ZnSn2O5 (Cmcm) | DFT (PBEsol) | lattice constant a: 3.952 Å | cell length b: 10.38 Å | cell length c: 10.28 Å | mass density: 6.028 g/cc | average nearest-neighbour interatomic distance: 2.015 Å | min. internuclear distance: 1.958 Å
BaAl4 (I4/mmm), neutral Al vacancy (5-fold site), under +1.5% of biaxial strain in the (001) plane, 25-atom cell | DFT (PBEsol) | electronic DOS in a window of about ±0.4 eV centered on the Fermi energy: 0.342 states/eV per atom